DFT results

Mn3CuFe6Al6 intermetallic in C2, no. 5
functional: MACE-MPA-0 (machine-learned potential)
incompressibility: 123 GPa

FePd5 intermetallic in Cmmm, no. 65
functional: PET-OMat-S (machine-learned potential)
incompressibility: 141 GPa

VPd12 in Im-3
functional: GFN1-xTB (tight binding)
incompressibility: 142 GPa

Au4La2LiMgZn4 in C2/m, no. 12
functional: SevenNet-l3i5 (machine-learned potential)
incompressibility: 62 GPa

Cs2K2ZnBiSb in R3m
functional: r2SCAN meta-GGA
incompressibility: 11 GPa

MgZn2V2O8 in C2/m
functional: HISS
incompressibility: 136 GPa

CaLa2Pd2 in P4/mbm
functional: PET-OMAD-S (machine-learned potential)
incompressibility: 56 GPa

BaO3 in Aea2
functional: GGA-PBEsol
incompressibility: 54 GPa